DFT results

| Crystal | Symmetry | System | Functional | Result |
|---|---|---|---|---|
| Ti3Co3GeSi2 | P-62m, No. 189 | +1.6% (0001) biaxial strain, out-of-plane dimension fixed | optB86b-vdW | density of states within about 0.2 eV of the Fermi level 0.847 states/eV per atom |
| Ti3GaN4 | Pm-3m, No. 221 | - | PBE | density of states within about 0.2 eV of the Fermi level 0.444 states/eV per atom; shear modulus (Hill average) 122.9 GPa; Young's modulus (Hill average) 316.1 GPa; elastic constant C11 435.0 GPa; elastic constant C12 151.8 GPa; elastic constant C44 111.8 GPa |
| BiNbZr2H6 | Amm2, No. 38 | under 1.5 GPa | PBE | density of states within about 0.2 eV of the Fermi level 0.400 states/eV per atom |
| PbCdTe2 | P4/mmm, No. 123 | under 1.5 GPa | r²SCAN | density of states within about 0.2 eV of the Fermi level 0.175 states/eV per atom; mean Fermi velocity 5.493 10⁵ m/s |